Crystal  Symmetry  Functional  Remark  ω_max(Γ) [1/cm]
LaBiTe  P4/nmm, tetragonal  PET-OMat-S (machine-learned potential)  without LO-TO splitting  118
MnFeAu4Ga2  P4/mmm, tetragonal  MACE-MPA-0 (machine-learned potential)  doubtful: it relaxed to a cell whose proportions differ from the given one's by over 8%; without LO-TO splitting  174